Simulation summary

FrK<sub>4</sub>Br<sub>5</sub> (francium potassium bromide) [Immm] (under uniaxial strain of +2.4% in the [010] direction) was studied in HSEsol, where its theoretical E<sub>g</sub>^dir equals 5.148 eV.